Calculated properties

According to DFT-PBEsol, Fe substituting for Ru in Ru2AlSi (P4/mmm) (1 in 16) has a substitutional energy of 0.57 eV.

At the DFT-HSE06 level, Pb substituting for Sn in Ag6SnSb (P4/mmm) (1 in 4) shows a substitutional energy of 0.23 eV.

At the r²SCAN+D3(BJ)-ATM level, a Se_P center (site 1 of 3) in monoclinic In3Ga2P5 (C2, No. 5) (1 out of 15) shows a substitutional energy of 0.74 eV.

At the DFT-HSE06 level, a Mo_Cr center in cubic FrCrN2 (Fd-3m, No. 227) (1 out of 8) (remark: doubtful: it includes the strain energy of another functional's geometry) shows a substitutional energy of -1.30 eV.

At the DFT-PBEsol level, an Ag_Mn center in cubic MnAl12 (Im-3, No. 204) (1 out of 4) (remark: doubtful) shows a substitutional energy of 1.97 eV.

According to DFT-PBEsol, a La_Y center in cubic YZrZn2 (Fm-3m, No. 225) (1 out of 8) has a substitutional energy of 0.56 eV.

According to DFT-PBEsol, a Sb_Ni center in tetragonal NiCo2S4 (I4_1/amd, No. 141) (1 out of 4) has a substitutional energy of 2.38 eV.

At the vdW-DF2 level, Mg substituting for Zn in Ba4AgZn (P4/mmm) (1 in 4) (remark: doubtful: it includes the strain energy of another functional's geometry) shows a substitutional energy of 0.68 eV.

At the PET-OMAD-S (machine-learned potential) level, a Ga_Al center (site 5 of 5) in monoclinic Al5P4Sb (Cm, No. 8) (1 out of 25) shows a substitutional energy of 0.16 eV.

At the DFT-PBEsol level, an As_N center (next to 3 Ta and 2 Y) in orthorhombic YTa2N4 (Cmcm, No. 63) (1 out of 24) shows a substitutional energy of 4.86 eV.

According to DFT-PBEsol, a Se_S center in cubic Np4SO3 (Pm-3m, No. 221) (1 out of 4) has a substitutional energy of 2.57 eV.

According to DFT-HSE06, a S_P center (next to 1 Al and 3 Ga) in monoclinic Ga7AlN6P2 (Cm, No. 8) (1 out of 4) has a substitutional energy of 0.22 eV.

According to r²SCAN+rVV10, a Bi_Mn center in tetragonal TlCuMnSe2 (I-4m2, No. 119) (1 out of 5) (remark: not the ground state) has a substitutional energy of 2.43 eV.

At the r²SCAN+SOC level, an Ir_Pb center in orthorhombic PbO2 (Pnma, No. 62) (1 out of 8) (remark: doubtful: it includes the strain energy of another functional's geometry) shows a substitutional energy of 0.02 eV.

According to DFT-HSE06, a Pb_Al center in monoclinic Y3Zn9Al2 (C2/m, No. 12) (1 out of 4) (remark: doubtful: it includes the strain energy of another functional's geometry) has a substitutional energy of 0.55 eV.

According to DFT-PBEsol, a S_Te center in hexagonal Y6ZnTe2 (P-62m, No. 189) (1 out of 6) has a substitutional energy of -0.10 eV.

According to DFT-r2SCAN, a Ge_Pd center in cubic VPd3 (Pm-3m, No. 221) (1 out of 24) (remark: doubtful) has a substitutional energy of -0.52 eV.

According to vdW-DF-C09, a Cd_In center in tetragonal Ba2AuInO4 (P4/mmm, No. 123) (1 out of 4) (remark: doubtful: it includes the strain energy of another functional's geometry) has a substitutional energy of 2.26 eV.

At the PET-OMat-S (machine-learned potential) level, an In_Ge center (site 1 of 2) in tetragonal LaGe2TaO8 (I-4, No. 82) (1 out of 4) shows a substitutional energy of 1.03 eV.

According to DFT-r2SCAN, O substituting for N (site 2 of 2) in B5N4P (Imm2) (1 in 20) has a substitutional energy of 1.37 eV.

According to rVV10, a Bi_Sn center (site 2 of 2) in trigonal Zr2Sn3S10 (P-3m1, No. 164) (1 out of 9) has a substitutional energy of 1.13 eV.

At the r²SCAN+rVV10 level, a Ta_Sb center in rhombohedral Sb2Se2Te (R-3m, No. 166) (1 out of 14) (remark: doubtful) shows a substitutional energy of -0.17 eV.

According to DFT-PBEsol, Zn substituting for Pt (next to 12 Cu) in Pt3AgCu8 (Pmmm) (1 in 12) has a substitutional energy of -0.04 eV.

At the DFT-HSE06 level, a Cd_Mg center (next to 4 Mg and 12 Zn) in trigonal Mg3TiZn8 (P3m1, No. 156) (1 out of 9) shows a substitutional energy of 0.22 eV.

According to PET-MAD-S 1.6 (machine-learned potential), a Bi_Sn center (site 3 of 3) in monoclinic SnSi3 (Pm, No. 6) (1 out of 6) has a substitutional energy of 0.66 eV.

According to DFT-HSE06, a Mo_Ti center in tetragonal SrTiO3 (1 out of 8) has a substitutional energy of 4.37 eV.

According to MACE-MPA-0 (machine-learned potential), Lu substituting for Sc (14-fold site) in Mg5Sc3 (Cmmm) (1 in 12) has a substitutional energy of 0.03 eV.

According to TM, a Sb_Ti center in trigonal Hf4TiS10 (P-3m1, No. 164) (1 out of 4) (remark: doubtful: it includes the strain energy of another functional's geometry) has a substitutional energy of 3.24 eV.

According to DFT-PBEsol, a Cu_Ni center in rutile NiF2 (1 out of 8) has a substitutional energy of 0.59 eV.

According to DFT-r2SCAN, a Zr_Hf center in hexagonal Hf2InN (P6_3/mmc, No. 194) (1 out of 16) has a substitutional energy of -0.20 eV.

At the DFT-HSE06 level, Ni substituting for Al in AgZn2AlSe4 (I-42m) (1 in 5) shows a substitutional energy of 2.53 eV.

According to PET-OMAD-S (machine-learned potential), a W_Mo center (next to 2 Mo and 6 Ta) in orthorhombic Ta5Mo3 (Pmm2, No. 25) (1 out of 12) has a substitutional energy of 0.16 eV.